{"formula": "ferroelectric orthorhombic HfO2", "case": "C replacing O neighboring C replacing O (C_O–C_O), charge +4, at a 4-fold site of O, C1 symmetry, local vibrational mode: the 2nd highest of 4", "xc": "PBEsol at r2SCAN's lattice", "remark": "its lab check passed, but had no case like this", "mode frequency (harmonic) [cm^-1]": 1091}
{"formula": "α-cristobalite SiO2(101) surface with 4.9 single silanol groups per nm²", "case": "band of the bend of OH bonded to Si (mixed with the Si-O stretch of OH bonded to Si; one mode per cell) at the reacting site after the step O-HfBr3* + H2S → O-HfBr2(SH)* + HBr (earlier: HfBr4 binds at O-H and loses Br as HBr), cell area 1.6 nm²", "xc": "DFT (PBEsol)", "remark": "such values missed their lab check in r2SCAN+rVV10; the product may have lower forms", "harmonic normal-mode frequency [cm^-1]": 1013}
{"formula": "Si(100)-(2×1), with one NH2 and one H on each dimer, and every NH2 on the same side of the row", "case": "loss peak (mostly the Si-H stretch of SiH bonded to three Si) in the infrared difference spectrum (after less before, reacting groups only, field normal to the surface, 20 cm-1 line width) of the step N-H* + Hf(NEtMe)4 → N-Hf(NEtMe)3* + HNEtMe, 1.2 nm² cell", "xc": "r2SCAN+rVV10", "remark": "the product may have lower forms", "harmonic normal-mode frequency [cm^-1]": 2123}
{"formula": "rutile (O2Ti)", "case": "Ti-site vacancy neighboring an interstitial H atom (V_Ti–H_i), charge -3, Cs symmetry, local vibrational mode: the 2nd highest of 2, a bend or wag of H across its bond to O", "xc": "DFT (r2SCAN)", "remark": "the perfect host has unstable modes in r2SCAN", "mode frequency (harmonic) [cm^-1]": 988, "harmonic LVM frequency with one ¹⁶O located 0.97 Å from the defect H replaced by ¹⁸O [cm^-1]": 984}
{"formula": "hydroxylated α-Al2O3(0001) surface with 15.3 bridging OH groups per nm²", "case": "band of the bend of OH bonded to two Al (the 3rd highest in wavenumber of 7 such; one mode per cell) at the reacting site before the step O-H* + (O)2MoF4* → (O)3MoF3* + HF (earlier: MoF6 binds at O-H and loses F as HF, then the grafted group loses F as HF to another O-H), cell area 1.4 nm²", "xc": "r2SCAN+rVV10", "remark": "such values missed their lab check in r2SCAN+rVV10", "harmonic normal-mode frequency [cm^-1]": 898}
{"formula": "β-Si3N4(10-10) with 4.5 NH2 and 4.5 NH per nm²", "case": "band of the Si-C stretch of CH3 bonded to Si (mixed with the rock of CH3 bonded to Si; 3 modes per cell) at the reacting site after the step N-H* + SiMe3(NMe2) → N-SiMe3* + HNMe2, 1.3 nm² cell", "xc": "DFT (PBEsol)", "remark": "such values missed their lab check in r2SCAN+rVV10; the product may have lower forms", "intensity-weighted band centre (harmonic) [cm^-1]": 665}
{"formula": "amorphous InGaZnO4 with 6.9 OH per nm²", "case": "band of the twist of CH2 bonded to C and N (mixed with the wag of CH2 bonded to C and N; the higher in wavenumber of 2 such; one mode per cell) at the reacting site before the step O-H* + O-SiH2(NEt2)* → (O)2SiH2* + HNEt2 (earlier: SiH2(NEt2)2 binds at O-H and loses NEt2 as HNEt2), 1.2 nm² cell", "xc": "r2SCAN+rVV10", "remark": "such values missed their lab check in r2SCAN+rVV10; one small patch, and a learned potential made the glass", "harmonic normal-mode frequency [cm^-1]": 1359}
{"formula": "bare Ru(0001) surface", "case": "band of the umbrella of CH3 bonded to In (2 modes per cell) at the reacting site after the step InMe3 → InMe2* + Me*, cell area 1.0 nm²", "xc": "DFT (PBEsol)", "remark": "such values missed their lab check in r2SCAN+rVV10; the product may have lower forms", "intensity-weighted band centre (harmonic) [cm^-1]": 1076}